First-principles data

crystal & theory & remark & result \\
\hline
Ti3Al deposited on a-SiO2 & r2SCAN & a learned potential made the glass & eWF 3.96 eV; workfunction of the detached gate metal 3.67 eV; rigid work of separation 2.44 J/m^2 \\
Co3Ta deposited on a-Al2O3 & r2SCAN & a learned potential made the glass; this method failed a lab check: effective work function on HfO₂ & eWF 4.14 eV \\
Ti3In deposited on a-Al2O3 & r2SCAN & a learned potential made the glass; this method failed a lab check: effective work function on HfO₂ & eWF 3.81 eV \\
Ti3Sc on amorphous Al2O3 & r2SCAN & a learned potential made the glass; this method failed a lab check: effective work function on HfO₂ & eWF 3.59 eV \\
HfRe deposited on a-ZrO2 & r2SCAN & a learned potential made the glass; this method failed a lab check: effective work function on HfO₂ & eWF 3.69 eV \\
Zn deposited on a-SiO2 & r2SCAN & a learned potential made the glass & eWF 4.11 eV; workfunction of the detached gate metal 4.17 eV; rigid work of separation 0.197 J/m^2 \\
Fe3In on amorphous Al2O3 & r2SCAN & a learned potential made the glass; this method failed a lab check: effective work function on HfO₂ & eWF 4.25 eV \\
AlSn deposited on a-Al2O3 & r2SCAN & a learned potential made the glass; this method failed a lab check: effective work function on HfO₂ & eWF 3.94 eV \\
AuMg deposited on a-SiO2 & r2SCAN & a learned potential made the glass & eWF 3.53 eV; workfunction of the detached gate metal 3.44 eV; rigid work of separation 1.19 J/m^2 \\
Nb3W deposited on a-ZrO2 & r2SCAN & a learned potential made the glass; this method failed a lab check: effective work function on HfO₂ & eWF 3.94 eV \\
SbTi on amorphous Al2O3 & r2SCAN & a learned potential made the glass; this method failed a lab check: effective work function on HfO₂ & eWF 4.21 eV \\
Cd3Ta deposited on a-ZrO2 & r2SCAN & a learned potential made the glass; this method failed a lab check: effective work function on HfO₂ & eWF 3.87 eV \\
GaPb on amorphous Al2O3 & r2SCAN & a learned potential made the glass; this method failed a lab check: effective work function on HfO₂ & eWF 4.12 eV \\
V3Nb on amorphous ZrO2 & r2SCAN & a learned potential made the glass; this method failed a lab check: effective work function on HfO₂ & eWF 3.79 eV \\
Ti3Zr on amorphous SiO2 & r2SCAN & a learned potential made the glass & eWF 3.75 eV; workfunction of the detached gate metal 3.44 eV; rigid work of separation 3.68 J/m^2 \\
Pt3In deposited on a-Al2O3 & r2SCAN & a learned potential made the glass; this method failed a lab check: effective work function on HfO₂ & eWF 4.88 eV \\
ScY deposited on a-Al2O3 & r2SCAN & a learned potential made the glass; this method failed a lab check: effective work function on HfO₂ & eWF 3.40 eV \\
Ti3Pt deposited on a-HfO2 & r2SCAN & a learned potential made the glass; this method failed a lab check: effective work function on HfO₂ & eWF 3.64 eV \\
Cd3Ru on amorphous SiO2 & r2SCAN & a learned potential made the glass & eWF 3.70 eV; workfunction of the detached gate metal 3.89 eV; rigid work of separation 0.110 J/m^2 \\
RuY deposited on a-ZrO2 & r2SCAN & a learned potential made the glass; this method failed a lab check: effective work function on HfO₂ & eWF 3.55 eV \\
Al3Ti deposited on a-ZrO2 & r2SCAN & a learned potential made the glass; this method failed a lab check: effective work function on HfO₂ & eWF 3.68 eV \\
AgPt deposited on a-ZrO2 & r2SCAN & a learned potential made the glass; this method failed a lab check: effective work function on HfO₂ & eWF 4.50 eV \\
AuMn on amorphous HfO2 & r2SCAN & a learned potential made the glass; this method failed a lab check: effective work function on HfO₂ & eWF 4.52 eV \\
Pt3Hf on amorphous SiO2 & r2SCAN & a learned potential made the glass & eWF 4.68 eV; workfunction of the detached gate metal 4.78 eV; rigid work of separation 0.748 J/m^2 \\
Ba3Pt deposited on a-HfO2 & r2SCAN & a learned potential made the glass; this method failed a lab check: effective work function on HfO₂ & eWF 3.23 eV \\
Be3Co on amorphous SiO2 & r2SCAN & a learned potential made the glass & eWF 3.86 eV; workfunction of the detached gate metal 4.11 eV; rigid work of separation 1.81 J/m^2 \\
CrSi3 deposited on a-Al2O3 & r2SCAN & a learned potential made the glass; this method failed a lab check: effective work function on HfO₂ & eWF 4.23 eV \\
Al3Pt on amorphous HfO2 & r2SCAN & a learned potential made the glass; this method failed a lab check: effective work function on HfO₂ & eWF 3.47 eV \\
Cu3Hf on amorphous SiO2 & r2SCAN & a learned potential made the glass & eWF 3.93 eV; workfunction of the detached gate metal 4.00 eV; rigid work of separation 0.928 J/m^2 \\
PbTa deposited on a-Al2O3 & r2SCAN & a learned potential made the glass; this method failed a lab check: effective work function on HfO₂ & eWF 4.32 eV \\
Hf3Si deposited on a-ZrO2 & r2SCAN & a learned potential made the glass; this method failed a lab check: effective work function on HfO₂ & eWF 3.70 eV \\
Tl deposited on a-HfO2 & r2SCAN & a learned potential made the glass; this method failed a lab check: effective work function on HfO₂ & eWF 3.82 eV \\